amorphous HfO2 with 6.7 OH per nm², methoxo(methyl)bis(methylcyclopentadienyl)hafnium adsorbed on a full inhibitor layer of ethanol (bound by EtOH + OH* → C2H5O* + H2O; 5.9 per nm²), less one molecule per cell,, 1.19 nm² cell by r2SCAN+rVV10 (remark: one patch of a glass that a learned potential made) => shortest distance from the molecule's H to the surface's Hf 2.69 Å, height of the precursor's Hf above the undisturbed layer's top heavy atom 0.3 Å, net Bader charge of the adsorbed molecule 0.00 e